Simulation summary

With transition-state theory on r2SCAN+rVV10, we obtain for the reaction benzotriazole → C6H4N3* + H* (by N-H scission) on clean copper (111) surface (in-plane cell area 0.88 nm², pressure of the gas 10 Pa) (remark: this method missed its lab check on sticking probabilities) an activation energy of the reaction from the adsorbed state, from the local Arrhenius slope at 250 °C of 0.59 eV, a log10 of the attempt frequency for reaction from the adsorbed state in s⁻¹ at 250 °C of 13.1, a base-10 logarithm of the unimolecular rate constant from the adsorbed state in s⁻¹ at 250 °C of 7.4, a log10(k_−1/s⁻¹) for the reverse step at 250 °C of 3.8 and a base-10 logarithm of the reactive sticking coefficient, 250 °C of -0.5.
Calculations on the reaction Mo(NMe2)4 → C8H23MoN4* + H* (by C-H scission; Mo(NMe2)4 = tetrakis(dimethylamido)molybdenum) at a full inhibitor layer of butanethiol (bound by BuSH → C4H9* + S* + ½ H2; 2.7 per nm²), less one molecule per cell, on clean tungsten (110) surface (in-plane cell area 1.48 nm², pressure of the gas 10 Pa) with transition-state theory on optB88-vdW//r2SCAN+rVV10 (remark: not checked against measurements; an unconfirmed saddle; its electronic state is in doubt; with estimated vibrations) yield an activation energy of the reaction from the adsorbed state, from the local Arrhenius slope at 250 °C of 0.62 eV and a base-10 logarithm of the unimolecular rate constant from the adsorbed state in s⁻¹ at 250 °C of 2.7.
With transition-state theory on HSE06-D3(BJ)//r2SCAN+rVV10, we obtain for the reaction O-H* + RuCp2 → O-Ru(C5H5)* + CpH (RuCp2 = bis(cyclopentadienyl)ruthenium) at a full inhibitor layer of acetic acid (bound by AcOH + OH* → C2H3O2* + H2O; 3.4 per nm²), less one molecule per cell, on amorphous SiO₂ film surface with an areal OH density of 4.1/nm² (in-plane cell area 1.45 nm², pressure of the gas 10 Pa) (remark: not checked against measurements; one patch of a glass that a learned potential made; the slab has a lower form; with estimated vibrations) an activation energy of the reaction from the adsorbed state, from the local Arrhenius slope at 250 °C of 2.41 eV, a base-10 logarithm of the unimolecular rate constant from the adsorbed state in s⁻¹ at 250 °C of -11.7, a log10(k_−1/s⁻¹) for the reverse step at 250 °C of 4.0, an E_a,des of the gaseous product at 250 °C (Arrhenius) of 1.03 eV, a log10 of the desorption rate constant of the gaseous product in s⁻¹ at 250 °C of 8.0 and a base-10 logarithm of the reactive sticking coefficient, 250 °C of -22.5.
Calculations on the reaction [C2F3O2]* + Mo(CO)6 → [C2F3O2]Mo(CO)5* + CO at a full inhibitor layer of CF3COOH (bound by CF3COOH + NH2* → C2O2F3* + NH3; 3.4 per nm²) on NH₂/NH-terminated amorphous Si₃N₄ (4.3 NH₂/nm², 4.3 NH/nm²) (in-plane cell area 1.16 nm², pressure of the gas 10 Pa) with transition-state theory on r2SCAN+rVV10 (remark: not checked against measurements; its edge-sharing tetrahedra may be unusually reactive; one patch of a glass that a learned potential made; the slab has a lower form; with estimated vibrations) yield an activation energy of the reaction from the adsorbed state, from the local Arrhenius slope at 250 °C of 1.49 eV, a log10 of the attempt frequency for reaction from the adsorbed state in s⁻¹ at 250 °C of 12.6, a base-10 logarithm of the unimolecular rate constant from the adsorbed state in s⁻¹ at 250 °C of -1.8, a log10(k_−1/s⁻¹) for the reverse step at 250 °C of 10.2 and a base-10 logarithm of the reactive sticking coefficient, 250 °C of -12.6.
With transition-state theory on optB88-vdW//r2SCAN+rVV10, we obtain for the reaction [CH3O]* + Ru(EtCp)(dmpd) → dmpd* + [CH3O]Ru(EtCp) (Ru(EtCp)(dmpd) = (2,4-dimethylpentadienyl)(ethylcyclopentadienyl)ruthenium) at a full inhibitor layer of trimethoxy(propyl)silane (bound by Si(nPr)(OMe)3 → SiC5H13O2* + CH3O*; 1.7 per nm²), less one molecule per cell, on bare TiN(100) slab (in-plane cell area 1.78 nm², pressure of the gas 10 Pa) (remark: not checked against measurements; from a constrained structure, not a true saddle; its electronic state is in doubt; with estimated vibrations) an activation energy of the reaction from the adsorbed state, from the local Arrhenius slope at 250 °C of 2.23 eV, a base-10 logarithm of the unimolecular rate constant from the adsorbed state in s⁻¹ at 250 °C of -7.9 and a base-10 logarithm of the reactive sticking coefficient, 250 °C of -19.1.
With transition-state theory on r2SCAN+rVV10, we obtain for the reaction [C6H13S]* + HfCl4 → Cl* + [C6H13S]HfCl3 at a full inhibitor layer of hexanethiol (bound by HexSH + OH* → C6H13S* + H2O; 4.2 per nm²) on amorphous HfO₂ film surface with an areal OH density of 6.7/nm² (in-plane cell area 1.19 nm², pressure of the gas 10 Pa) (remark: not checked against measurements; from a constrained structure, not a true saddle; one patch of a glass that a learned potential made; the top may be a constrained point on the way into the layer; with estimated vibrations) an activation energy of the reaction from the adsorbed state, from the local Arrhenius slope at 250 °C of 1.02 eV, a log10 of the attempt frequency for reaction from the adsorbed state in s⁻¹ at 250 °C of 13.1, a base-10 logarithm of the unimolecular rate constant from the adsorbed state in s⁻¹ at 250 °C of 3.3 and a base-10 logarithm of the reactive sticking coefficient, 250 °C of -7.8.
With transition-state theory on optB88-vdW//r2SCAN+rVV10, we obtain for the reaction Ru(tmm)(CO)3 → C7H5O3Ru* + H* (by C-H scission; Ru(tmm)(CO)3 = tricarbonyl(trimethylenemethane)ruthenium) at a full inhibitor layer of acetylacetone (enol) (bound by Hacac → C5H7O2* + ½ H2; 3.3 per nm²), less one molecule per cell, on bare Mo(110) (1.54 nm² cell, gas at 10 Pa) (remark: not checked against measurements; with estimated vibrations) an activation energy of the reaction from the adsorbed state, from the local Arrhenius slope at 250 °C of 0.98 eV, a base-10 logarithm of the unimolecular rate constant from the adsorbed state in s⁻¹ at 250 °C of 3.6, a log10(k_−1/s⁻¹) for the reverse step at 250 °C of 2.2 and a base-10 logarithm of the reactive sticking coefficient, 250 °C of -7.8.
With transition-state theory on ωB97M-V//r2SCAN+rVV10, we obtain for the reaction [C4H10O3P]* + Ru(tmm)(CO)3 → [C4H10O3P]Ru(tmm)(CO)2* + CO (Ru(tmm)(CO)3 = tricarbonyl(trimethylenemethane)ruthenium) at a full inhibitor layer of butylphosphonic acid (bound by BuPO3H2 + OH* → PC4H10O3* + H2O; 5.4 per nm²) on amorphous Al₂O₃ film surface with an areal OH density of 7.2/nm² (in-plane cell area 1.11 nm², pressure of the gas 10 Pa) (remark: not checked against measurements; from a constrained structure, not a true saddle; one patch of a glass that a learned potential made; the reference layer relaxed to a lower form; the slab has a lower form; with estimated vibrations) an activation energy of the reaction from the adsorbed state, from the local Arrhenius slope at 250 °C of 3.54 eV, a base-10 logarithm of the unimolecular rate constant from the adsorbed state in s⁻¹ at 250 °C of -22.1 and a base-10 logarithm of the reactive sticking coefficient, 250 °C of -34.8.
Calculations on the reaction RuO4 → RuO3* + O* on Ru(0001) with O adatoms occupying 25% of the hcp hollow sites in a (2×2) array (in-plane cell area 1.01 nm², pressure of the gas 10 Pa) with transition-state theory on optB88-vdW//r2SCAN+rVV10 (remark: r2SCAN+rVV10 missed its lab check on sticking probabilities; a lower, reacted state exists; its electronic state is in doubt) yield an activation energy of the reaction from the adsorbed state, from the local Arrhenius slope at 250 °C of 0.31 eV, a base-10 logarithm of the unimolecular rate constant from the adsorbed state in s⁻¹ at 250 °C of 10.0, a log10(k_−1/s⁻¹) for the reverse step at 250 °C of 11.7 and a log10 of the one-way (forward) rate per site in s⁻¹ at 250 °C, with no reverse reaction of 4.3.
Calculations on the reaction O-[C3H9Si]* + Ru(EtCp)2 → O-Ru(EtCp)* + [C3H9Si]EtCp (Ru(EtCp)2 = bis(ethylcyclopentadienyl)ruthenium) at a full inhibitor layer of (dimethylamino)trimethylsilane (bound by SiMe3(NMe2) + H* → SiC3H9* + C2H7N; 3.4 per nm²) on OH/H-terminated Si(100)-(2×1) (one of each per dimer, all OH on the same side of the dimer row) (in-plane cell area 1.18 nm², pressure of the gas 10 Pa) with transition-state theory on HSE06-D3(BJ)//r2SCAN+rVV10 (remark: not checked against measurements; crowded by its periodic images; from a constrained structure, not a true saddle; with estimated vibrations) yield an activation energy of the reaction from the adsorbed state, from the local Arrhenius slope at 250 °C of 6.92 eV and a base-10 logarithm of the unimolecular rate constant from the adsorbed state in s⁻¹ at 250 °C of -55.5.